{"formula": "HfPd6Ga", "sg": "P4/mmm", "xc": "r2SCAN", "formation enthalpy [eV per atom]": -0.70}
{"formula": "GdAuOSe", "sg": "Cmme", "xc": "r2SCAN", "energy separation to the next valence band of the same spin [eV]": 0.82}
{"formula": "Ag6NiCl12", "sg": "R-3", "xc": "r2SCAN+U+rVV10", "(ρλ)_max (worst transport axis) [×10⁻¹⁶ Ω m²]": 183, "spin polarization of the current [%]": 7}
{"formula": "chromium metaphosphate", "sg": "Cc", "xc": "r2SCAN+U", "spontaneous magnetization [T]": 0.22}
{"formula": "BaMgTe2O7", "sg": "Ama2", "xc": "r2SCAN shifted to the HSE06 gap", "threshold energy for direct absorption of 1 per micrometer [eV]": 4.15, "theoretical absorption onset relative to the band gap [eV]": 0.34, "threshold energy for direct absorption of 10 per micrometer [eV]": 4.87, "direct absorption coefficient at 589 nm [per μm]": 0.00, "maximum theoretical PV efficiency for a 0.5-micrometer-thick absorber (direct absorption only) [%]": 0.0}
{"formula": "Zr2CuAs3", "sg": "P-4m2", "xc": "r2SCAN", "formation enthalpy [eV per atom]": -0.81}
{"formula": "CaPt2In2", "sg": "P21/m", "xc": "r2SCAN", "formation enthalpy [eV per atom]": -0.78}
{"formula": "CsLiPbF6", "sg": "P312", "xc": "r2SCAN shifted to the HSE06 gap", "ordinary-ray index of refraction at a wavelength of 589 nm": 1.48, "nc(589 nm)": 1.47}
{"formula": "TlCa2ScBr8", "sg": "P2/m", "xc": "r2SCAN+rVV10", "nearest-neighbour Sc–Br distance [angstrom]": 2.62, "nearest-neighbour Ca–Br distance [angstrom]": 2.84, "nearest-neighbour Tl–Br distance [angstrom]": 3.10}
{"formula": "RhAuSb4", "sg": "P21/c", "case": "121Sb Mössbauer spectrum", "xc": "r2SCAN", "site-averaged isomer shift δIS (rel. to InSb) [mm/s]": -0.88}
{"formula": "C14H13N3", "sg": "P-1", "xc": "r2SCAN+rVV10", "VB1–VB2 splitting [eV]": 0.03}
{"formula": "dicobalt arsenide", "sg": "Fm-3m", "observed": "Co2As (phase not stated): formation enthalpy -39.7 kJ/mol (298.15 K)", "xc": "r2SCAN", "formation enthalpy [eV per atom]": 0.02}
{"formula": "aluminium oxychloride", "sg": "Pmmn", "xc": "r2SCAN+rVV10", "Pugh's ratio B/G": 1.41, "speed of longitudinal sound waves [km/s]": 5.98, "transverse elastic wave velocity vt [km/s]": 3.61, "Debye-averaged speed of sound [km/s]": 3.99, "Debye temperature θD [K]": 485, "κph,min [W/mK]": 1.2}
{"formula": "V4WCr3", "sg": "Pmmm", "xc": "r2SCAN", "modulus of the Cr atomic spin moment with SO coupling [Bohr magnetons]": 1.49, "total spin moment (SOC included) [μB per formula unit]": 1.52}
{"formula": "ZnNi2O4", "sg": "I41/amd", "xc": "r2SCAN+U", "average volume of zinc atoms by Bader partitioning [Å3]": 10.4, "average volume of nickel atoms by Bader partitioning [Å3]": 7.5, "average volume of oxygen atoms by Bader partitioning [Å3]": 10.9}
{"formula": "VBO4", "sg": "P-1", "xc": "r2SCAN", "electron effective mass at 9° from the a axis [m₀]": 5.9, "conduction-band effective mass at 6° to the b direction [m₀]": 18}